Simulation summary

Crystal  Symmetry  System  Method  Remark  Result
amorphous oxide with a metal composition of In:Ga:Zn = 2:3:1  -  O atom (bonded to 2 In, 1 Ga and 1 Zn at 1.86 to 2.25 Å), defect-free, melt-quenched sample 2  HSE06 on r2SCAN geometries  such values missed their lab check; a learned potential made the glass  ¹⁷O quadrupole coupling C_Q (eQV_zz/h) 3.38 MHz
a-InGaZnO₄ obtained at a quenching rate of 3 K ps⁻¹  -  O atom (bonded to 2 In and 1 Zn at 1.97 to 2.14 Å), defect-free, melt-quenched sample 7  r2SCAN  such values missed their lab check; a learned potential made the glass; the sign means little, as η is near 1  ¹⁷O quadrupole coupling C_Q (eQV_zz/h) 3.79 MHz; asymmetry ηQ of the quadrupole coupling tensor 1
adsorbate-free Ir (111) facet  -  C atom (in CH3In; bonded to 3 H and In) of reacted InMe3 (split into CH3In (on Ir) and 2 × CH3 (on Ir)), adsorption density 0.98 nm⁻²  PBEsol ΔSCF on r2SCAN+rVV10 geometries  not checked against measurements; other products may be lower; a charge-transfer final state, so the main line may lie higher  C 1s CLS (ref.: C bonded to 3 H and In in InMe3 gas, WF of adsorbate-free surface added) -0.09 eV
F⁻ production by DEA to gas-phase WOF₄(AsH₃) with WOF₃(AsH₃) as the neutral fragment  -  -  B2GP-PLYP-D3(BJ)//ωB97X-D3(BJ)  not checked against measurements  thermodynamic threshold (T = 0 K) 1.81 eV
amorphous In-Ga-Zn oxide (In:Ga:Zn = 1:2:1)  -  Ga atom (bonded to 4 O; 3.28 Å from the defect) at an O vacancy holding two H (charge +2; as one H on metal and a hydroxyl; the missing O was bonded to 1 In, 2 Ga and 1 Zn; nearest metals Zn at 1.8 Å, In at 2.0 Å, Ga at 2.4 Å, Ga at 2.8 Å and Ga at 3.2 Å)  r2SCAN  not checked against measurements; a learned potential made the glass; includes a lasting rearrangement of the glass; without the cell's charged background, about 0.2 eV higher per unit of positive charge; with the core hole its sign may differ  initial-state Ga 1s core-level shift (CLS) from the mean Ga binding energy in the defect-free film 0.23 eV; initial-state contribution to the Ga 1s binding energy shift, referenced to the same atom with no defect present 0.03 eV
rhodium silicide RhSi  Pnma  (201) surface, outer planes as cut: Si/Rh/RhSi/RhSi at depths of 0.0/0.3/0.6/1.6 Å, axes: 5.6 × 3.1 × 6.4 Å  rev-vdW-DF2  not checked against measurements  work function Φ 4.88 eV
neutral Si atom interacting with a neutral Mo atom in vacuum  -  lowest state found, impact parameter b = 0, vs. Ecm  scalar-relativistic ωB97M-V  not checked against measurements  r_min(E = 1 eV) 1.744 Å; r_min(E = 3 eV) 1.656 Å; r_min(E = 10 eV) 1.485 Å; r_min(E = 30 eV) 1.271 Å; r_min(E = 100 eV) 1.009 Å; r_min(E = 300 eV) 0.760 Å
the reaction AlF* + H* → Al* + HF* on Al/Rh-terminated RhAl(110)  -  -  harmonic transition-state theory on optB88-vdW//rev-vdW-DF2  the same calculation in rev-vdW-DF2 missed its lab check on barriers; no saddle was found on the path  200 °C forward rate constant per site at unit coverages, log10(k/s⁻¹) -13.1; 300 °C forward rate constant per site at unit coverages, log10(k/s⁻¹) -8.2; 400 °C forward rate constant per site at unit coverages, log10(k/s⁻¹) -4.7
tetragonal BaTiO₃(001) thin film (space group P4mm) with iridium (001) top and bottom electrodes shorted together  -  17 cation planes thick, ending in BaO, fcc Ir strained to fit the film, abrupt single-domain model  RPBE on r2SCAN+rVV10 geometries  not checked against measurements; carriers spilled into the film in r2SCAN+rVV10, so barriers and fields reflect a pinned band edge, not the interface  through-thickness electric field in the film (positive along P, negative against it) 2.8 MV/cm
SiO₂/4H-SiC structure with polar interfaces  -  Si atom (bonded to 1 N at 1.67 Å and 3 C at 1.89 to 1.90 Å; bonded to the added N; 5.7 Å into the 4H-SiC from the interface at the Si face (0001) of 4H-SiC) at a C vacancy with 3 N in place of 3 Si beside it (charge -3; 3.8 Å into the 4H-SiC from the interface at the Si face (0001) of 4H-SiC) in a stack  r2SCAN ΔSCF on HSE06 geometries  atoms' shifts narrowly missed their lab check; one small model of the interface; includes a wider rearrangement of the stack; atoms move off their sites; the frozen core made Si's shifts 12% too large in test molecules  Si 2p core-level shift relative to the same atom in the defect-free structure -0.97 eV
amorphous In-Ga-Zn oxide (In:Ga:Zn = 3:2:1)  -  Ga atom (neighbours O at 1.83, 1.90, 1.95 and 2.32 Å; nearest metal Zn at 2.48 Å; 1.93 Å from the defect) with the most spin in its sphere at an O vacancy (charge +1; the missing O was bonded to 1 In, 1 Ga and 2 Zn; nearest metals Ga at 1.9 Å, Zn at 2.2 Å, Zn at 2.2 Å, In at 2.4 Å and In at 3.5 Å)  HSE06 on r2SCAN geometries  not checked against measurements; a learned potential made the glass; it may ionize in a larger cell; this method's Ga and In couplings were 30 to 70% too small in two measured radicals; the isotropic part lacks core polarization; this form is never the stable one in HSE06  isotropic hyperfine coupling a_iso of gallium-69 1327 MHz; ⁶⁹Ga hyperfine tensor principal component with the smallest absolute value 1264 MHz; ⁶⁹Ga HFC tensor principal value of intermediate magnitude 1269 MHz; gallium-69 principal hyperfine parameter A of largest magnitude 1447 MHz
Pca2₁ ZrO₂:N (3.12% anion-site substitution, 1.56% of O sites vacant for charge compensation)  -  single-domain (001)-oriented film, +2% biaxial strain, Zr₃₂O₆₁N₂ supercell, axis 1 along the long axis, axis 3 along the polarization referenced to fluorite  r2SCAN+rVV10  -  clamped-ion piezoelectric stress constant e33 0.58 C/m2; internal-strain term of e33 -2.45 C/m2; elastic constant C33 without internal-strain relaxation 407 GPa
amorphous gallium zinc oxide with an atomic Ga:Zn ratio of 1:1  -  Ga atom (neighbours O at 1.83, 1.85 and 1.92 Å; nearest metal Zn at 2.64 Å; 2.44 Å from the defect) with the most spin in its sphere at an O vacancy holding one H (charge 0; as H on metal; the missing O was bonded to 2 Ga and 2 Zn; nearest metals Zn at 1.9 Å, Zn at 2.0 Å, Ga at 2.4 Å, Ga at 2.4 Å and Zn at 3.1 Å)  HSE06 on r2SCAN geometries  a learned potential made the glass; this form is never the stable one in HSE06  atomic s spin population ρs in the PAW sphere 0.103 electrons; np↑ − np↓ within the atomic PAW sphere 0.101 electrons; d-orbital spin population in the atom's PAW sphere 0.012 electrons
gaseous Fe(CO)3(SMe2)⁺  -  doublet, cation of: tricarbonyl(dimethyl sulfide)iron  ωB97M-V//ωB97X-D3(BJ)  a ground state's spin is unsure  quartet-state electronic energy with respect to the doublet state -0.11 eV
intermetallic TiAl  P4/mmm  bound B–vacancy pair, with the vacancy on the Ti site,  RPBE on rescaled r2SCAN geometries  not checked against measurements; run without spin, though r2SCAN would give the crystal moments; it has a very soft mode at the vacancy, so its vibrations are rough  log₁₀ cv for 50% B trapping at 100 °C (cv in vacancies per host atom) -4.0; log₁₀ cv for 50% B trapping at 400 °C (cv in vacancies per host atom) -3.0; log₁₀ cv for 50% B trapping at 800 °C (cv in vacancies per host atom) -2.6
H at an interstitial site in amorphous In-Ga oxide (In:Ga = 1:1 at. ratio)  -  site mean  DD-PBE0  a learned potential made the glass; not checked against measurements  Em,min for one proton hop to another O, q = +1 0.74 eV
the gas-phase dissociative electron attachment e⁻ + AlH(iPr) → AlH + iPr⁻  -  -  B2GP-PLYP-D3(BJ)//ωB97X-D3(BJ)  not checked against measurements  thermodynamic threshold (T = 0 K) 1.88 eV
silicon (100) surface in the 2×1 reconstruction with one hydrogen atom at each end of every dimer  -  etch step (*Si)2(*SiH)SiBr + H2O(g) → (*Si)2SiBr(OH) + *SiH2 (H2O breaking the Si-Si dimer bond), in-plane cell area of 1.18 nm²  r2SCAN+rVV10  -  outward dipole moment of the cell at the TS relative to the unreacted surface 0.39 e Å; transition-state Hirshfeld charge of the reacting oxygen atom -0.15 e; transition-state Hirshfeld charge of the reacting hydrogen atom 0.09 e; out-of-plane dipole change per cell with the reaction products still adsorbed (relative to the surface before reaction, positive outwards) 0.16 e Å
dimerized Si₀.₅Ge₀.₅(100)-(2×1) with all dimer atoms singly capped by hydrogen  -  etch step (*Ge)2(*GeH)Si(OH) + H2O(g) → (*Ge)(*GeH)Si(OH)2 + *GeH (H2O breaking the Si-Ge back bond), attack on the 2.39 Å bond of the Si with pre-reaction bonds to O (1.66 Å) and Ge (2.39, 2.39, 2.46 Å), in a cell of 1.22 nm²  RPBE//r2SCAN+rVV10  r2SCAN+rVV10 missed its lab check on barriers; one random arrangement of the alloy  Ea (from the adsorbed state) 1.54 eV; ETS (relative to separated reactants) 1.38 eV; backward barrier 1.25 eV
aqueous conversion of [Zn(NH2OH)2(H2O)4]²⁺ (octahedral, singlet, ligand bound by 1 O on N and 1 amine N, protonated at O on N and amine N) to [Zn(NH2OH)2(H2O)4]²⁺ (octahedral, singlet, ligand bound by 1 O on NH and 1 amine N, protonated at O on N and coordinated O on N)  -  ligand, in any protonation state: hydroxylamine  ωB97M-V/SMD//B3LYP-D4 with no outer waters  not checked against measurements; a structure keeps a stray imaginary mode  standard Gibbs energy change (ΔG°, 25 °C) 19.9 kJ mol⁻¹
4H-SiC  P63mc  interstitial Pt, net spin 0 μB at charge +2 and 1 μB at charge +1  HSE06 + one-dimensional multiphonon theory  such values missed their lab check badly, and real capture can be far faster  direct MPE hole capture cross section at 300 K (initial charge +1) 4.6e-17 cm²; direct MPE hole capture cross section at 150 K (initial charge +1) 9.2e-18 cm²; direct MPE hole capture cross section at 450 K (initial charge +1) 8.7e-17 cm²; nonradiative hole capture coefficient at 300 K, direct multiphonon emission, for a centre initially in charge state +1 4.2e-10 cm³/s; thermal activation energy of σp near 300 K, hole capture by the defect in charge state +1 0.05 eV
the asymmetric 61.9° grain boundary (1 -5 5)/(-7 -1 1) (Σ17) in L12 Ni3Si  -  -  r2SCAN  not checked against measurements; its electronic or magnetic state is unsure  GBE 1.1 J m⁻²
reaction MoH(NH3)Cp2* → MoHCp2* + NH3* on Mo/N-terminated β-Mo2N(001)  -  -  RPBE//rev-vdW-DF2  this method puts whole depositions too far uphill; the program warned about an electronic state  reaction energy with each species adsorbed separately -0.95 eV
rutile TiO₂  -  (110) film strained 50% of the way to the lattice of SnO2, space group Ima2, the ideal rutile cell's axes a ≤ b  LDA  the same calculation in PBEsol on the r2SCAN+rVV10 structure missed its lab check; its symmetry isn't settled  electronic contribution to the permittivity along a 7.24; clamped-ion permittivity along the b axis 7.24; high-frequency relative permittivity parallel to the c axis 7.86
the aqueous cleavage of the Nb-O bond of NbO(OH)2-ONbO(OH)2 (a cluster model of Nb2O5) by water  -  3 further explicit waters, in pure water, hydrolysis  ωB97M-V/SMD//B3LYP-D4  this method missed its lab check; includes the metal's uptake of water; the metal may hold too few waters; forms with a further bridge, which can be much lower, were left out  electronic energy of the entrance-channel complex relative to the separated-reactant asymptote -88.7 kJ mol⁻¹; electronic barrier to Nb–O bond scission measured from the separated reactants -21.8 kJ mol⁻¹; product complex (PC) electronic energy relative to infinitely separated reactants -33.1 kJ mol⁻¹
gaseous CuO  -  name: copper monoxide  ωB97X-D3(BJ)  -  Hirshfeld charge on Cu 0.42 e; Hirshfeld charge on O -0.42 e; net Hirshfeld spin population at the Cu site 0.06; net Hirshfeld spin population at the O site 0.94
cubic BP  -  H on the P site (HP), charge q = 0, with off-site relaxation of H, n_def = 1×10²⁰ cm⁻³  r2SCAN + T-matrix and Boltzmann transport  this method missed its lab check  drop in κ_lat at T = 300 K 68 %; extra thermal resistivity at T = 300 K 4.4 m K/kW
intermetallic LaAg₂In  Fm3̄m  r2SCAN lattice parameters and atomic positions  PBEsol  the lattice has imaginary phonons at 295 K in one or more functionals  ρ₀ × λ, isotropic constant electron mean free path 18.4 ×10⁻¹⁶ Ω m²
Al in place of one Ni atom 0.3 Å below the Ni/Si-terminated NiSi(111) surface  -  axes b < a < c  RPBE on rescaled rev-vdW-DF2 geometries  the same calculation in rev-vdW-DF2 missed its lab check on pure metals  formation energy of substitutional Al on the Ni site, referenced to solid Al and ferromagnetic solid Ni 0.80 eV; E_seg (vs. equivalent site 4.0 Å deep, negative when this site is preferred) -0.99 eV
F⁻-assisted aqueous reaction Si(NHSiH₃)₂(OH)-NHSiH₃ + H2O (Si–N cleavage, silicon nitride cluster model)  -  1 M etchant, 3 more waters treated explicitly, associative channel  PBE0-D3(BJ)/SMD//B3LYP-D4  this method missed its lab check  ΔG of the reactant complex vs. separated reactants (25 °C) 10.6 kJ mol⁻¹; Gibbs energy of activation for TS1 measured from the separated reactants (Si-O formation and H transfer, 25 °C) 92.1 kJ mol⁻¹; Gibbs free energy of the first intermediate (adduct) relative to the separated reactants at 25 °C 77.4 kJ mol⁻¹; ΔG‡ of TS2 (2 H transfers) measured from the separated reactants at 25 °C 84.8 kJ mol⁻¹; Gibbs free energy of the second intermediate (adduct) relative to the separated reactants at 25 °C 48.7 kJ mol⁻¹; TS3 free energy vs. free reactants (Si-N bond rupture, 25 °C) 49.4 kJ mol⁻¹
180-degree domain wall lying in (010) in ferroelectric Pca21 Zr₀.₉₄₄Ti₀.₀₅₆O₂  -  wall without reversal of the tetragonal pattern, polar layer facing polar layer, one random supercell of 216 sites  r2SCAN+rVV10  not checked against measurements; the walls aren't all flat  domain-wall energy 249 mJ/m²
hydrogenated amorphous SiCN with 21 atomic percent hydrogen (simulated as Si₄₆N₃₂C₂₆H₂₈)  -  reaction Si-H + NH3 → Si-NH2 + H2 of one molecule with one Si-H bond, at one 1.49 Å bond picked for a low product, with the attacked Si bonded to 1 H, 2 N and 1 C, and the leaving H to 1 Si  transition-state theory on r2SCAN+rVV10  not checked against measurements; the glass is a bond-switching model; this glass's gap and easiest reactions may be those of defects; no tunnelling or back reaction  intrinsic rate constant at 400 °C with the molecule in place at the bond (log10 of the value in s⁻¹) 2.5; log₁₀ k_eff (effective rate per bond in s⁻¹, equilibrium with 1 bar gas, 400 °C) -1.5; intrinsic rate constant at 900 °C with the molecule in place at the bond (log10 of the value in s⁻¹) 6.3; log₁₀ k_eff (effective rate per bond in s⁻¹, equilibrium with 1 bar gas, 900 °C) 1.5